Simulation summary

- Ba1 Sn4 Sr1 (P2/m): MACE-MPA-0 (machine-learned potential) (remark: doubtful: it relaxed to a cell whose proportions differ from the given one's by over 8%) energy of formation -0.55 eV/atom
- α-KrF2: HSE06+D3(BJ) (remark: doubtful: it includes the strain energy of another functional's geometry) energy relative to the P42/mnm structure 0.25 meV/atom
- Ca8 Ge1 P8 Sn3 (P1): DFT-r2SCAN computed band gap 0.73 eV
- B1 Fe6 Ge2 (P-62m): PBEsol+SOC net moment 1.39 μB/atom
- Dy1 H1 S1 (P-6m2): MACE-MPA-0 (machine-learned potential) volume 15.2 Å³/atom
- Sb2AsTe (P2/m), P2/m order with 67% unlike pairs: DFT-HSE06 density of states within about 0.4 eV of the Fermi level 0.496 states/eV per atom
- WMoSSe3 (Pm), +1.6% uniaxial strain along [010]: r2SCAN+D3(BJ) lattice constant a 5.637 Å, lattice constant b 3.320 Å, lattice constant c 12.87 Å, density 7.569 g/cm³, mean distance to the nearest neighbour 2.464 Å, shortest distance from Mo to its first shell of neighbours 2.406 Å
- Fe2 Mn1 Pd1 Pt2 (P4mm): DFT-r2SCAN (remark: not the ground state) density 12.91 g/cm³, mean distance to the nearest neighbour 2.678 Å, lattice constant a 2.786 Å, lattice constant c 10.99 Å, mean distance from the Pt site to its 12 nearest neighbours 2.719 Å
- quaternary Heusler CrFeCoGe (F-43m): DFT-PBEsol density of states within about 0.2 eV of the Fermi level 0.737 states/eV per atom, mean Fermi velocity 1.390 10⁵ m/s, spin polarisation near the Fermi level 98.37 %, shear modulus (Hill average) 67.15 GPa, Young's modulus (Hill average) 184.4 GPa, elastic constant C11 269.9 GPa
- Co1 Pd4 Zn1 (P4/mmm): SCAN+rVV10 (remark: doubtful: it includes the strain energy of another functional's geometry) energy of formation -0.23 eV/atom
- Al3 As5 B1 In1 (Cm): vdW-DF3-opt1 (remark: doubtful: it includes the strain energy of another functional's geometry) energy of formation -0.24 eV/atom
- Al3 Cu2 Ir1 (P4/mmm): DFT-PBEsol density of states within about 0.2 eV of the Fermi level 0.333 states/eV per atom